{"formula": "Ba₃SrAu₄Sn₂ intermetallic", "sg": "No. 5", "xc": "DFT (LDA)", "remark": "doubtful: it includes the strain energy of another functional's geometry", "energy of mixing from Ba2Au2Sn and Sr2Au2Sn in the Immm structure [meV/atom]": 5.901}